gaseous ZnMe(NMe2), name: (dimethylamido)(methyl)zinc | G0W0@ωB97X-D3(BJ)//ωB97X-D3(BJ) (remark: not checked against measurements) | vertical ionization energy from occupied level 2 (counted from the HOMO, degenerate levels as one): 10.3 eV | vertical ionization energy from occupied level 3 (counted from the HOMO, degenerate levels as one): 11.6 eV | vertical ionization energy from occupied level 4 (counted from the HOMO, degenerate levels as one): 12.8 eV | vertical ionization energy from occupied level 5 (counted from the HOMO, degenerate levels as one): 13.5 eV | vertical ionization energy from occupied level 6 (counted from the HOMO, degenerate levels as one): 13.6 eV | vertical ionization energy from occupied level 7 (counted from the HOMO, degenerate levels as one): 14.6 eV
gaseous SbHMe2, name: hydridodimethylantimony | G0W0@ωB97X-D3(BJ)//ωB97X-D3(BJ) (remark: not checked against measurements) | vertical ionization energy from occupied level 2 (counted from the HOMO, degenerate levels as one): 10.8 eV | vertical ionization energy from occupied level 3 (counted from the HOMO, degenerate levels as one): 11.3 eV | vertical ionization energy from occupied level 4 (counted from the HOMO, degenerate levels as one): 14.1 eV | vertical ionization energy from occupied level 5 (counted from the HOMO, degenerate levels as one): 14.6 eV | vertical ionization energy from occupied level 6 (counted from the HOMO, degenerate levels as one): 17.1 eV | vertical ionization energy from occupied level 7 (counted from the HOMO, degenerate levels as one): 22.2 eV
gaseous SbF2Br, name: bromodifluoroantimony | G0W0@ωB97X-D3(BJ)//ωB97X-D3(BJ) (remark: not checked against measurements) | vertical ionization energy from occupied level 2 (counted from the HOMO, degenerate levels as one): 11.5 eV | vertical ionization energy from occupied level 3 (counted from the HOMO, degenerate levels as one): 11.7 eV | vertical ionization energy from occupied level 4 (counted from the HOMO, degenerate levels as one): 14.2 eV | vertical ionization energy from occupied level 5 (counted from the HOMO, degenerate levels as one): 14.7 eV | vertical ionization energy from occupied level 6 (counted from the HOMO, degenerate levels as one): 15.0 eV | vertical ionization energy from occupied level 7 (counted from the HOMO, degenerate levels as one): 15.7 eV
gaseous GaMe2(CH2SiMe3), name: dimethyl(trimethylsilylmethyl)gallium | G0W0@ωB97X-D3(BJ)//ωB97X-D3(BJ) (remark: not checked against measurements) | vertical ionization energy from occupied level 2 (counted from the HOMO, degenerate levels as one): 9.7 eV | vertical ionization energy from occupied level 3 (counted from the HOMO, degenerate levels as one): 10.7 eV | vertical ionization energy from occupied level 4 (counted from the HOMO, degenerate levels as one): 11.2 eV | vertical ionization energy from occupied level 5 (counted from the HOMO, degenerate levels as one): 13.5 eV | vertical ionization energy from occupied level 6 (counted from the HOMO, degenerate levels as one): 13.8 eV | vertical ionization energy from occupied level 7 (counted from the HOMO, degenerate levels as one): 14.2 eV
gaseous SnH2(py), name: dihydrido(pyridine)tin | G0W0@ωB97X-D3(BJ)//ωB97X-D3(BJ) (remark: not checked against measurements) | vertical ionization energy from occupied level 2 (counted from the HOMO, degenerate levels as one): 9.6 eV | vertical ionization energy from occupied level 3 (counted from the HOMO, degenerate levels as one): 10.5 eV | vertical ionization energy from occupied level 4 (counted from the HOMO, degenerate levels as one): 11.4 eV | vertical ionization energy from occupied level 5 (counted from the HOMO, degenerate levels as one): 11.5 eV | vertical ionization energy from occupied level 6 (counted from the HOMO, degenerate levels as one): 13.9 eV | vertical ionization energy from occupied level 7 (counted from the HOMO, degenerate levels as one): 14.1 eV
gaseous AlCl2(OSiH3), name: dichloro(siloxo)aluminium | G0W0@ωB97X-D3(BJ)//ωB97X-D3(BJ) (remark: not checked against measurements) | vertical ionization energy from occupied level 2 (counted from the HOMO, degenerate levels as one): 12.0 eV | vertical ionization energy from occupied level 3 (counted from the HOMO, degenerate levels as one): 12.4 eV | vertical ionization energy from occupied level 4 (counted from the HOMO, degenerate levels as one): 12.8 eV | vertical ionization energy from occupied level 5 (counted from the HOMO, degenerate levels as one): 12.9 eV | vertical ionization energy from occupied level 6 (counted from the HOMO, degenerate levels as one): 13.6 eV | vertical ionization energy from occupied level 7 (counted from the HOMO, degenerate levels as one): 14.4 eV
gaseous GaMe2Ph, name: dimethyl(phenyl)gallium | G0W0@ωB97X-D3(BJ)//ωB97X-D3(BJ) (remark: not checked against measurements) | vertical ionization energy from occupied level 2 (counted from the HOMO, degenerate levels as one): 9.6 eV | vertical ionization energy from occupied level 3 (counted from the HOMO, degenerate levels as one): 9.9 eV | vertical ionization energy from occupied level 4 (counted from the HOMO, degenerate levels as one): 12.0 eV | vertical ionization energy from occupied level 5 (counted from the HOMO, degenerate levels as one): 12.4 eV | vertical ionization energy from occupied level 6 (counted from the HOMO, degenerate levels as one): 12.8 eV | vertical ionization energy from occupied level 7 (counted from the HOMO, degenerate levels as one): 13.8 eV
gaseous Ga(CF3), name: (trifluoromethyl)gallium | G0W0@ωB97X-D3(BJ)//ωB97X-D3(BJ) (remark: not checked against measurements) | vertical ionization energy from occupied level 2 (counted from the HOMO, degenerate levels as one): 13.4 eV | vertical ionization energy from occupied level 3 (counted from the HOMO, degenerate levels as one): 14.5 eV | vertical ionization energy from occupied level 4 (counted from the HOMO, degenerate levels as one): 15.1 eV | vertical ionization energy from occupied level 5 (counted from the HOMO, degenerate levels as one): 16.1 eV | vertical ionization energy from occupied level 6 (counted from the HOMO, degenerate levels as one): 18.5 eV | vertical ionization energy from occupied level 7 (counted from the HOMO, degenerate levels as one): 19.1 eV
gaseous AlH2(OiPr), name: dihydrido(isopropoxo)aluminium | G0W0@ωB97X-D3(BJ)//ωB97X-D3(BJ) (remark: not checked against measurements) | vertical ionization energy from occupied level 2 (counted from the HOMO, degenerate levels as one): 10.8 eV | vertical ionization energy from occupied level 3 (counted from the HOMO, degenerate levels as one): 11.5 eV | vertical ionization energy from occupied level 4 (counted from the HOMO, degenerate levels as one): 12.9 eV | vertical ionization energy from occupied level 5 (counted from the HOMO, degenerate levels as one): 13.0 eV | vertical ionization energy from occupied level 6 (counted from the HOMO, degenerate levels as one): 13.4 eV | vertical ionization energy from occupied level 7 (counted from the HOMO, degenerate levels as one): 13.9 eV
gaseous GaMe2(NEtMe), name: (ethylmethylamido)dimethylgallium | G0W0@ωB97X-D3(BJ)//ωB97X-D3(BJ) (remark: not checked against measurements) | vertical ionization energy from occupied level 2 (counted from the HOMO, degenerate levels as one): 9.9 eV | vertical ionization energy from occupied level 3 (counted from the HOMO, degenerate levels as one): 10.6 eV | vertical ionization energy from occupied level 4 (counted from the HOMO, degenerate levels as one): 12.2 eV | vertical ionization energy from occupied level 5 (counted from the HOMO, degenerate levels as one): 12.9 eV | vertical ionization energy from occupied level 6 (counted from the HOMO, degenerate levels as one): 13.6 eV | vertical ionization energy from occupied level 7 (counted from the HOMO, degenerate levels as one): 13.9 eV
gaseous ZnCl(OSiH3), name: chloro(siloxo)zinc | G0W0@ωB97X-D3(BJ)//ωB97X-D3(BJ) (remark: not checked against measurements) | vertical ionization energy from occupied level 2 (counted from the HOMO, degenerate levels as one): 12.1 eV | vertical ionization energy from occupied level 3 (counted from the HOMO, degenerate levels as one): 13.5 eV | vertical ionization energy from occupied level 4 (counted from the HOMO, degenerate levels as one): 13.5 eV | vertical ionization energy from occupied level 5 (counted from the HOMO, degenerate levels as one): 13.5 eV | vertical ionization energy from occupied level 6 (counted from the HOMO, degenerate levels as one): 14.5 eV | vertical ionization energy from occupied level 7 (counted from the HOMO, degenerate levels as one): 17.5 eV
gaseous Mg(EtCp)(NH2), name: amido(ethylcyclopentadienyl)magnesium | G0W0@ωB97X-D3(BJ)//ωB97X-D3(BJ) (remark: not checked against measurements) | vertical ionization energy from occupied level 2 (counted from the HOMO, degenerate levels as one): 8.6 eV | vertical ionization energy from occupied level 3 (counted from the HOMO, degenerate levels as one): 8.8 eV | vertical ionization energy from occupied level 4 (counted from the HOMO, degenerate levels as one): 11.8 eV | vertical ionization energy from occupied level 5 (counted from the HOMO, degenerate levels as one): 12.3 eV | vertical ionization energy from occupied level 6 (counted from the HOMO, degenerate levels as one): 12.9 eV | vertical ionization energy from occupied level 7 (counted from the HOMO, degenerate levels as one): 13.2 eV
gaseous InMe2(Me-amd), name: (N,N'-dimethylacetamidinato)dimethylindium | G0W0@ωB97X-D3(BJ)//ωB97X-D3(BJ) (remark: not checked against measurements) | vertical ionization energy from occupied level 2 (counted from the HOMO, degenerate levels as one): 8.9 eV | vertical ionization energy from occupied level 3 (counted from the HOMO, degenerate levels as one): 9.4 eV | vertical ionization energy from occupied level 4 (counted from the HOMO, degenerate levels as one): 10.4 eV | vertical ionization energy from occupied level 5 (counted from the HOMO, degenerate levels as one): 11.6 eV | vertical ionization energy from occupied level 6 (counted from the HOMO, degenerate levels as one): 12.4 eV | vertical ionization energy from occupied level 7 (counted from the HOMO, degenerate levels as one): 13.3 eV
gaseous GaMe2(OH), name: hydroxodimethylgallium | G0W0@ωB97X-D3(BJ)//ωB97X-D3(BJ) (remark: not checked against measurements) | vertical ionization energy from occupied level 2 (counted from the HOMO, degenerate levels as one): 11.2 eV | vertical ionization energy from occupied level 3 (counted from the HOMO, degenerate levels as one): 13.5 eV | vertical ionization energy from occupied level 4 (counted from the HOMO, degenerate levels as one): 14.2 eV | vertical ionization energy from occupied level 5 (counted from the HOMO, degenerate levels as one): 16.2 eV | vertical ionization energy from occupied level 6 (counted from the HOMO, degenerate levels as one): 22.1 eV | vertical ionization energy from occupied level 7 (counted from the HOMO, degenerate levels as one): 22.3 eV
gaseous ZnMe(NiPr2), name: (diisopropylamido)(methyl)zinc | G0W0@ωB97X-D3(BJ)//ωB97X-D3(BJ) (remark: not checked against measurements) | vertical ionization energy from occupied level 2 (counted from the HOMO, degenerate levels as one): 9.9 eV | vertical ionization energy from occupied level 3 (counted from the HOMO, degenerate levels as one): 11.2 eV | vertical ionization energy from occupied level 4 (counted from the HOMO, degenerate levels as one): 11.6 eV | vertical ionization energy from occupied level 5 (counted from the HOMO, degenerate levels as one): 11.9 eV | vertical ionization energy from occupied level 6 (counted from the HOMO, degenerate levels as one): 12.4 eV | vertical ionization energy from occupied level 7 (counted from the HOMO, degenerate levels as one): 12.5 eV
gaseous ZnH(tBu), name: (tert-butyl)hydridozinc | G0W0@ωB97X-D3(BJ)//ωB97X-D3(BJ) (remark: not checked against measurements) | vertical ionization energy from occupied level 2 (counted from the HOMO, degenerate levels as one): 11.6 eV | vertical ionization energy from occupied level 3 (counted from the HOMO, degenerate levels as one): 11.7 eV | vertical ionization energy from occupied level 4 (counted from the HOMO, degenerate levels as one): 13.1 eV | vertical ionization energy from occupied level 5 (counted from the HOMO, degenerate levels as one): 13.5 eV | vertical ionization energy from occupied level 6 (counted from the HOMO, degenerate levels as one): 14.9 eV | vertical ionization energy from occupied level 7 (counted from the HOMO, degenerate levels as one): 15.4 eV
gaseous Sn(hmds)2, name: bis(bis(trimethylsilyl)amido)tin | G0W0@ωB97X-D3(BJ)//ωB97X-D3(BJ) (remark: not checked against measurements) | vertical ionization energy from occupied level 2 (counted from the HOMO, degenerate levels as one): 8.8 eV | vertical ionization energy from occupied level 3 (counted from the HOMO, degenerate levels as one): 9.2 eV | vertical ionization energy from occupied level 4 (counted from the HOMO, degenerate levels as one): 10.1 eV | vertical ionization energy from occupied level 5 (counted from the HOMO, degenerate levels as one): 10.5 eV | vertical ionization energy from occupied level 6 (counted from the HOMO, degenerate levels as one): 10.7 eV | vertical ionization energy from occupied level 7 (counted from the HOMO, degenerate levels as one): 10.9 eV
gaseous SnMe3(CH2SiMe3), name: trimethyl(trimethylsilylmethyl)tin | G0W0@ωB97X-D3(BJ)//ωB97X-D3(BJ) (remark: not checked against measurements) | vertical ionization energy from occupied level 2 (counted from the HOMO, degenerate levels as one): 10.0 eV | vertical ionization energy from occupied level 3 (counted from the HOMO, degenerate levels as one): 10.7 eV | vertical ionization energy from occupied level 4 (counted from the HOMO, degenerate levels as one): 11.4 eV | vertical ionization energy from occupied level 5 (counted from the HOMO, degenerate levels as one): 13.5 eV | vertical ionization energy from occupied level 6 (counted from the HOMO, degenerate levels as one): 13.7 eV | vertical ionization energy from occupied level 7 (counted from the HOMO, degenerate levels as one): 14.1 eV
gaseous Ga(OEt)3, name: triethoxogallium | G0W0@ωB97X-D3(BJ)//ωB97X-D3(BJ) (remark: not checked against measurements) | vertical ionization energy from occupied level 2 (counted from the HOMO, degenerate levels as one): 10.7 eV | vertical ionization energy from occupied level 3 (counted from the HOMO, degenerate levels as one): 10.9 eV | vertical ionization energy from occupied level 4 (counted from the HOMO, degenerate levels as one): 11.5 eV | vertical ionization energy from occupied level 5 (counted from the HOMO, degenerate levels as one): 13.3 eV | vertical ionization energy from occupied level 6 (counted from the HOMO, degenerate levels as one): 13.7 eV | vertical ionization energy from occupied level 7 (counted from the HOMO, degenerate levels as one): 14.3 eV
gaseous AlCl(OH2), name: aquachloroaluminium | G0W0@ωB97X-D3(BJ)//ωB97X-D3(BJ) (remark: not checked against measurements) | vertical ionization energy from occupied level 2 (counted from the HOMO, degenerate levels as one): 11.4 eV | vertical ionization energy from occupied level 3 (counted from the HOMO, degenerate levels as one): 11.4 eV | vertical ionization energy from occupied level 4 (counted from the HOMO, degenerate levels as one): 13.1 eV | vertical ionization energy from occupied level 5 (counted from the HOMO, degenerate levels as one): 14.3 eV | vertical ionization energy from occupied level 6 (counted from the HOMO, degenerate levels as one): 16.4 eV | vertical ionization energy from occupied level 7 (counted from the HOMO, degenerate levels as one): 20.2 eV
gaseous SnMe3(NH2), name: amidotrimethyltin | G0W0@ωB97X-D3(BJ)//ωB97X-D3(BJ) (remark: not checked against measurements) | vertical ionization energy from occupied level 2 (counted from the HOMO, degenerate levels as one): 10.4 eV | vertical ionization energy from occupied level 3 (counted from the HOMO, degenerate levels as one): 11.8 eV | vertical ionization energy from occupied level 4 (counted from the HOMO, degenerate levels as one): 13.9 eV | vertical ionization energy from occupied level 5 (counted from the HOMO, degenerate levels as one): 14.2 eV | vertical ionization energy from occupied level 6 (counted from the HOMO, degenerate levels as one): 15.5 eV | vertical ionization energy from occupied level 7 (counted from the HOMO, degenerate levels as one): 15.7 eV
gaseous Al(iPr)Cl2, name: dichloro(isopropyl)aluminium | G0W0@ωB97X-D3(BJ)//ωB97X-D3(BJ) (remark: not checked against measurements) | vertical ionization energy from occupied level 2 (counted from the HOMO, degenerate levels as one): 11.8 eV | vertical ionization energy from occupied level 3 (counted from the HOMO, degenerate levels as one): 12.1 eV | vertical ionization energy from occupied level 4 (counted from the HOMO, degenerate levels as one): 12.5 eV | vertical ionization energy from occupied level 5 (counted from the HOMO, degenerate levels as one): 12.5 eV | vertical ionization energy from occupied level 6 (counted from the HOMO, degenerate levels as one): 12.5 eV | vertical ionization energy from occupied level 7 (counted from the HOMO, degenerate levels as one): 13.3 eV
gaseous GaH2(OH), name: dihydrido(hydroxo)gallium | G0W0@ωB97X-D3(BJ)//ωB97X-D3(BJ) (remark: not checked against measurements) | vertical ionization energy from occupied level 2 (counted from the HOMO, degenerate levels as one): 11.7 eV | vertical ionization energy from occupied level 3 (counted from the HOMO, degenerate levels as one): 12.3 eV | vertical ionization energy from occupied level 4 (counted from the HOMO, degenerate levels as one): 14.7 eV | vertical ionization energy from occupied level 5 (counted from the HOMO, degenerate levels as one): 17.0 eV | vertical ionization energy from occupied level 6 (counted from the HOMO, degenerate levels as one): 26.7 eV | vertical ionization energy from occupied level 7 (counted from the HOMO, degenerate levels as one): 30.5 eV
gaseous SbO2F, name: fluorodioxoantimony | G0W0@ωB97X-D3(BJ)//ωB97X-D3(BJ) (remark: not checked against measurements) | vertical ionization energy from occupied level 2 (counted from the HOMO, degenerate levels as one): 12.7 eV | vertical ionization energy from occupied level 3 (counted from the HOMO, degenerate levels as one): 13.4 eV | vertical ionization energy from occupied level 4 (counted from the HOMO, degenerate levels as one): 13.8 eV | vertical ionization energy from occupied level 5 (counted from the HOMO, degenerate levels as one): 15.9 eV | vertical ionization energy from occupied level 6 (counted from the HOMO, degenerate levels as one): 16.3 eV | vertical ionization energy from occupied level 7 (counted from the HOMO, degenerate levels as one): 19.2 eV